Task: estimate the r2SCAN result for substitutional Na on the Zn site at a pure-edge threading dislocation (b = a) in ZnO (P6₃mc) (Burgers vector 1/3⟨11-20⟩, line along [0001], glide plane (1-100), core structure: 8 ring, one defect per 10.4 Å of line).
Answer: distance between Na and its closest neighboring atom at the core, charge -1 2.33 Å, Löwdin atomic charge of Na at the dislocation core (defect charge state -1) 0.68 e, lowest-energy site to core center distance (q = -1) 2.1 Å and ΔV/V (Voronoi) of its most favorable site in the clean core (q = -1) 3.1 %